First-principles data

WMo2Cr intermetallic (F-43m) / r2SCAN meta-GGA / real part ε_1 of the complex permittivity for 633 nm light 5.2 / imaginary part of the dielectric constant at a wavelength of 633 nm 30